| Compound | Case | Method | Remark | Result |
|---|---|---|---|---|
| polar orthorhombic (Pca21) HfO2 with Y on 6.25% of the cation sites and Ta on 6.25% of the cation sites | (001) film at +2% biaxial strain, one quasi-random Hf28Y2Ta2O64 cell | r²SCAN | not checked against measurements | mean static permittivity (at fixed strain) 25.6; static permittivity normal to the film (at fixed strain) 25.9; mean optical permittivity 4.71; static permittivity along the long axis a (at fixed strain) 20.8; static permittivity along b (at fixed strain) 30.0; static permittivity along the polar axis c (at fixed strain) 25.9 |
| Ca-substituted polar orthorhombic HfO2 with Ca on 3.12% of cation sites and 1.56% of the O sites vacant to compensate it | (001) film, +3% biaxial strain, one Hf31CaO63 SQS | r2SCAN+rVV10 | not checked against measurements | mean static permittivity (at fixed strain) 25.2; static permittivity normal to the film (at fixed strain) 26.4; mean optical permittivity 4.64; static permittivity along the long axis a (at fixed strain) 20.4; static permittivity along b (at fixed strain) 28.8; static permittivity along the polar axis c (at fixed strain) 26.4 |
| (Y, H) co-doped rutile TiO2 (1 Ti-site Y and 1 interstitial H in 8 f.u.) | minimum-energy configuration among those tried, relaxed to σ = 0, SG P1, ideal rutile axes a ≤ b, one domain, 0 K, constant strain | DFT-LDA | the same calculation in r2SCAN+rVV10 missed its lab check; undoped rutile TiO2 comes out much too soft | mean static permittivity 67.3; static permittivity along a 59.3; static permittivity along b 66.7; static permittivity along c 75.8 |
| monoclinic (P21/c) Hf0.5Zr0.5O2 with Ba on 6.25% of the cation sites and Ta on 12.5% of the cation sites | stress-free, one quasi-random Hf13Zr13Ta4Ba2O64 cell | HSE | the monoclinic phase is strongly distorted | mean static permittivity (at fixed strain) 21.1; lowest principal static permittivity (at fixed strain) 16.9; middle principal static permittivity (at fixed strain) 21.9; highest principal static permittivity (at fixed strain) 24.6 |
| monoclinic (P21/c) Hf0.5Zr0.5O2 with Ga on 6.25% of the cation sites and compensating vacancies on 1.56% of the O sites | clamped to the polar phase's (001) plane at -2% biaxial strain, in its own lowest orientation, one quasi-random Hf15Zr15Ga2O63 cell | GGA-PBEsol | not checked against measurements | mean static permittivity (at fixed strain) 18.7; static permittivity normal to the film (at fixed strain, with its long axis along the film's normal and its twofold axis in the film's plane) 16.2; mean optical permittivity 5.11; lowest principal static permittivity (at fixed strain) 15.7; middle principal static permittivity (at fixed strain) 19.7; highest principal static permittivity (at fixed strain) 20.7 |
| monoclinic P21/c ZrO2 with 6.25% cation-site Y doping and 1.56% of O sites vacant for charge compensation | epitaxial constraint: polar phase (111), biaxial strain +3%, orientation of lowest energy for this phase, 1 SQS, Zr30Y2O63 | r2SCAN+rVV10 | not checked against measurements | mean static permittivity (at fixed strain) 20.9; static permittivity normal to the film (at fixed strain, with its long axis at about 55° to the film's normal, its twofold axis at about 55° to the film's normal and the normal within its obtuse angle) 20.9; mean optical permittivity 4.90; lowest principal static permittivity (at fixed strain) 17.7; middle principal static permittivity (at fixed strain) 21.9; highest principal static permittivity (at fixed strain) 23.2 |
| monoclinic P21/c HfO2 with 3.12% cation-site Ba doping and 1.56% of O sites vacant for charge compensation | epitaxial constraint: polar phase (001), biaxial strain -1%, orientation of lowest energy for this phase, 1 SQS, Hf31BaO63 | r2SCAN+rVV10 | not checked against measurements | mean static permittivity (at fixed strain) 17.1; static permittivity normal to the film (at fixed strain, with its long axis along the film's normal and its twofold axis in the film's plane) 15.0; mean optical permittivity 4.60; lowest principal static permittivity (at fixed strain) 14.4; middle principal static permittivity (at fixed strain) 18.4; highest principal static permittivity (at fixed strain) 18.6 |
| monoclinic P21/c HfO2 with 3.12% cation-site Sr doping and 1.56% of O sites vacant for charge compensation | epitaxial constraint: polar phase (111), biaxial strain -1%, orientation of lowest energy for this phase, 1 SQS, Hf31SrO63 | r²SCAN | not checked against measurements; the monoclinic phase is strongly distorted | mean static permittivity (at fixed strain) 22.7; static permittivity normal to the film (at fixed strain, with its long axis at about 55° to the film's normal, its twofold axis at about 55° to the film's normal and the normal within its acute angle) 20.5; mean optical permittivity 4.49; lowest principal static permittivity (at fixed strain) 15.4; middle principal static permittivity (at fixed strain) 21.8; highest principal static permittivity (at fixed strain) 31.1 |
| Gd-substituted polar orthorhombic Hf0.5Zr0.5O2 with Gd on 12.5% of cation sites and 3.12% of the O sites vacant to compensate it | relaxed lattice parameters and positions (zero stress), one Hf14Zr14Gd4O62 SQS, no configurational averaging | HSE | - | mean static permittivity (at fixed strain) 24.2; static permittivity along the long axis a (at fixed strain) 20.4; static permittivity along b (at fixed strain) 24.2; static permittivity along the polar axis c (at fixed strain) 28.0 |
| (Ga, Nb) co-doped BaTiO3 perovskite (1 Ga and 1 Nb on Ti sites per 8 f.u.) | lowest-energy configuration found, relaxed at zero stress, space group Cm, pseudocubic axes a ≤ b ≤ c, single domain, clamped, 0 K | r2SCAN+rVV10 with PBEsol's Born charges and ε∞ | this method missed its lab check; the cell is polar, so this may be a frozen ferroelectric's response | mean static permittivity 64.8; static permittivity along a 78.6; static permittivity along b 78.6; static permittivity along c 37.3 |
| yttrium- and cerium-doped Pca2_1 Hf0.5Zr0.5O2 with the two dopants on 6.25% and 3.12% of the cation sites respectively and 1.56% of the O sites vacant for charge compensation | relaxed lattice parameters and positions (zero stress), one Zr15Hf14Y2CeO63 SQS, no configurational averaging | r²SCAN | - | mean static permittivity (at fixed strain) 24.4; static permittivity along the long axis a (at fixed strain) 21.1; static permittivity along b (at fixed strain) 25.7; static permittivity along the polar axis c (at fixed strain) 26.3 |
| tetragonal P42/nmc ZrO2 with In and Nb substituting 12.5% and 12.5% of the cations, respectively | relaxed lattice parameters and positions (zero stress), one Zr24In4Nb4O64 SQS, no configurational averaging | r²SCAN | the same calculation in r2SCAN+rVV10 missed its lab check; functionals disagree widely | mean static permittivity (at fixed strain) 71.5; lowest principal static permittivity (at fixed strain) 18.4; middle principal static permittivity (at fixed strain) 73.3; highest principal static permittivity (at fixed strain) 122.7 |
| anatase TiO2 with 2 Al for Ti and 1 O vacancy in 8 formula units | one quasi-random cell, stress-free, space group P-1, the ideal anatase cell's axes a ≤ b, single domain at 0 K and fixed strain | GGA-PBEsol | the same calculation in r2SCAN+rVV10 missed its lab check; the anatase cell is partly reconstructed | mean static permittivity 19.4; static permittivity along a 16.1; static permittivity along b 23.0; static permittivity along c 19.0 |
| monoclinic P21/c Hf0.5Zr0.5O2 with 3.12% cation-site Sr doping and 1.56% of O sites vacant for charge compensation | epitaxial constraint: polar phase (001), biaxial strain -2%, orientation of lowest energy for this phase, 1 SQS, Zr16Hf15SrO63 | GGA-PBEsol | not checked against measurements | mean static permittivity (at fixed strain) 18.6; static permittivity normal to the film (at fixed strain, with its long axis along the film's normal and its twofold axis in the film's plane) 16.0; mean optical permittivity 5.12; lowest principal static permittivity (at fixed strain) 15.7; middle principal static permittivity (at fixed strain) 19.7; highest principal static permittivity (at fixed strain) 20.5 |
| monoclinic (P21/c) Hf0.5Zr0.5O2 with Al on 3.12% and Sc on 3.12% of cation sites and compensating vacancies on 1.56% of O sites | relaxed lattice parameters and positions (zero stress), one Hf15Zr15AlScO63 SQS, no configurational averaging | GGA-PBEsol | - | mean static permittivity (at fixed strain) 19.6; lowest principal static permittivity (at fixed strain) 16.5; middle principal static permittivity (at fixed strain) 20.6; highest principal static permittivity (at fixed strain) 21.8 |
| N-doped m-HfO2 (P21/c), 3.12% of anion sites substituted, with 1.56% compensating O vacancies | Hf32O61N2 supercell in its lowest-energy orientation, clamped to the +2% biaxially strained (111) plane of the polar phase | DFT-LDA | not checked against measurements | mean static permittivity (at fixed strain) 18.3; static permittivity normal to the film (at fixed strain, with its long axis at about 55° to the film's normal, its twofold axis at about 55° to the film's normal and the normal within its obtuse angle) 18.8; mean optical permittivity 5.21; lowest principal static permittivity (at fixed strain) 15.6; middle principal static permittivity (at fixed strain) 19.4; highest principal static permittivity (at fixed strain) 20.1 |